{"compound": "hexagonal manganese arsenide (10-10) on a B1 magnesium oxide (100) substrate", "method": "r2SCAN+rVV10 with HSE06 band edges", "remark": "this method failed a lab check: a barrier's change between two metals on one substrate", "n-type Schottky barrier [eV]": 4.85, "p-type Schottky barrier [eV]": 1.84}
{"compound": "Fm-3m CaF2(110) on Pnma NdGaO3(001), fit 2", "method": "r2SCAN+rVV10 with HSE06 band edges", "remark": "4f levels left out", "valence band offset ΔE_v (positive if lower in NdGaO3) [eV]": -3.30, "conduction band offset ΔE_c (positive if lower in NdGaO3) [eV]": 0.521}
{"compound": "F-43m CdS(110) on P-4m2 InGaAs2(100) [zincblende (110)]", "method": "r2SCAN+rVV10", "work of separation [J m⁻²]": 1.30, "d_min (film–substrate) [Å]": 2.54, "potential step due to the interface dipole [eV]": 0.312}
{"compound": "trigonal silica(10-10)/monoclinic aluminum niobate (20-1)", "method": "r2SCAN+rVV10 with HSE06 band edges", "valence band offset ΔE_v (positive if lower in AlNbO4) [eV]": -1.81, "conduction band offset ΔE_c (positive if lower in AlNbO4) [eV]": 0.938}
{"compound": "cubic zinc sulfide (110)/defect chalcopyrite zinc aluminum selenide (001), lattice match 4", "method": "r2SCAN+rVV10 with HSE06 band edges", "valence band offset ΔE_v (positive if lower in ZnAl2Se4) [eV]": -0.663, "conduction band offset ΔE_c (positive if lower in ZnAl2Se4) [eV]": -0.488}
{"compound": "P4/mbm V3B2(100) on P63mc ZnO(10-10)", "method": "r2SCAN+rVV10", "remark": "this method failed a lab check: work of separation", "work of separation [J m⁻²]": 2.88}
{"compound": "cubic sodium fluoride (100)/trigonal Hf2N2S(0001) interface", "method": "r2SCAN+rVV10", "work of separation [J m⁻²]": 0.662, "d_min (film–substrate) [Å]": 2.21, "potential step due to the interface dipole [eV]": -2.45}
{"compound": "cubic argon(110)/trigonal barium antimonate (10-11) interface", "method": "r2SCAN+rVV10", "work of separation [J m⁻²]": 0.0942, "d_min (film–substrate) [Å]": 3.38, "potential step due to the interface dipole [eV]": -0.205}